* substrate-free Hf0.5Zr0.5O2 film with a thickness of 2 cation layers, cut parallel to the (100) plane of the polar Pca21 crystal, c-axis bulk polarization, alternating hafnium and zirconium planes, uncovered surfaces, face polarity assigned as cut: HSE06 on r2SCAN+rVV10 geometries (remark: not checked against measurements; the film left that phase as it relaxed, and what it became depends on the search; the k-mesh can miss a band edge) ionization energy I at the face with positive polarization charge 8.31 eV, ionisation potential at the negatively polarised face 8.31 eV, electron affinity E_vac − EC on the side with positive bound polarization charge 2.86 eV, electron affinity χ of the negatively poled surface 2.87 eV, theoretical bandgap energy (counting any surface states) 5.45 eV